Cu2Ti, (001) film, about 9 Å thick, orientation given in the ordered crystal's axes, with ruthenium in place of the outermost copper by DFT (LDA) => work function Φ 4.76 eV
CsCl-type CoSi (space group Pm-3m) by DFT (PBEsol) (remark: doubtful) => mean carrier speed at the Fermi energy 2.425 10⁵ m/s
GaAlN2 (space group P4/mmm), (110) surface, 14.5 Å film by PET-MAD-S 1.6 (machine-learned potential) => surface formation energy 1.26 J/m2
Al6P2AsSb3 (space group Pmm2), aluminum-site ruthenium (site 5 of 6), 1 of 24 replaced by DFT (PBE) (remark: doubtful) => net spin magnetisation per cell 1 Bohr magnetons